Calculated properties

UHSeI (space group R3m); r2SCAN+rVV10; mean Bader basin volume V_Bader of U 19.2 Å³; mean Bader basin volume V_Bader of H 6.5 Å³; mean Bader basin volume V_Bader of Se 32.3 Å³; mean Bader basin volume V_Bader of I 37.5 Å³
strontium iridium antimonide (Sr₆IrSb₂) (space group No. 189); r2SCAN+rVV10; mean Bader basin volume V_Bader of Sr 23.1 Å³; mean Bader basin volume V_Bader of Ir 57.0 Å³; mean Bader basin volume V_Bader of Sb 56.1 Å³
frolovite (CaB₂O₈H₈); r2SCAN+rVV10; mean Bader basin volume V_Bader of Ca 11.7 Å³; mean Bader basin volume V_Bader of H 1.7 Å³; mean Bader basin volume V_Bader of B 1.2 Å³; mean Bader basin volume V_Bader of O 14.2 Å³
Sr₅Cu₃ intermetallic (space group No. 140); r²SCAN; mean Bader basin volume V_Bader of Sr 26.3 Å³; mean Bader basin volume V_Bader of Cu 42.9 Å³
Ti₄PTe₅ (space group No. 12); r²SCAN; mean Bader basin volume V_Bader of Ti 10.9 Å³; mean Bader basin volume V_Bader of P 23.4 Å³; mean Bader basin volume V_Bader of Te 34.1 Å³
ZnGa4As4S (space group R3m); r²SCAN; mean Bader basin volume V_Bader of Zn 15.0 Å³; mean Bader basin volume V_Bader of Ga 16.2 Å³; mean Bader basin volume V_Bader of As 28.6 Å³; mean Bader basin volume V_Bader of S 27.6 Å³
LaMgAl₃ intermetallic (space group No. 119); r²SCAN; mean Bader basin volume V_Bader of La 25.1 Å³; mean Bader basin volume V_Bader of Mg 7.0 Å³; mean Bader basin volume V_Bader of Al 26.7 Å³
Mg₇Al intermetallic (space group No. 139); r²SCAN; mean Bader basin volume V_Bader of Mg 16.6 Å³; mean Bader basin volume V_Bader of Al 57.2 Å³
C₇H₅IO (space group No. 19); r2SCAN+rVV10; mean Bader basin volume V_Bader of C 10.4 Å³; mean Bader basin volume V_Bader of H 6.4 Å³; mean Bader basin volume V_Bader of O 18.4 Å³; mean Bader basin volume V_Bader of I 40.6 Å³
lanthanum indium germanide (La₂InGe₂) (space group No. 55); r²SCAN; mean Bader basin volume V_Bader of La 24.4 Å³; mean Bader basin volume V_Bader of In 32.6 Å³; mean Bader basin volume V_Bader of Ge 25.8 Å³
ruthenium phosphide (RuP₃) (space group No. 2); r²SCAN; mean Bader basin volume V_Bader of Ru 14.8 Å³; mean Bader basin volume V_Bader of P 15.5 Å³
C₁₀H₁₀ClFN₂OS (space group No. 2); r2SCAN+rVV10; mean Bader basin volume V_Bader of F 16.5 Å³
strontium rhenium hydride (SrReH₉) (space group No. 194); r²SCAN; mean Bader basin volume V_Bader of Sr 18.5 Å³; mean Bader basin volume V_Bader of Re 13.3 Å³; mean Bader basin volume V_Bader of H 7.6 Å³
lanthanum palladium gold arsenide (La₂Pd₃AuAs₄) (space group No. 115); r²SCAN; mean Bader basin volume V_Bader of La 22.0 Å³; mean Bader basin volume V_Bader of Pd 18.9 Å³; mean Bader basin volume V_Bader of Au 21.8 Å³; mean Bader basin volume V_Bader of As 19.8 Å³
K₃Rb₂TeO₆ (space group No. 12); r²SCAN; mean Bader basin volume V_Bader of Rb 25.4 Å³; mean Bader basin volume V_Bader of K 21.2 Å³; mean Bader basin volume V_Bader of Te 8.8 Å³; mean Bader basin volume V_Bader of O 17.0 Å³
potassium yttrium actinium selenide (K₂YAcSe₄) (space group No. 10); r2SCAN+rVV10; mean Bader basin volume V_Bader of K 21.8 Å³; mean Bader basin volume V_Bader of Y 15.9 Å³; mean Bader basin volume V_Bader of Ac 25.4 Å³; mean Bader basin volume V_Bader of Se 41.4 Å³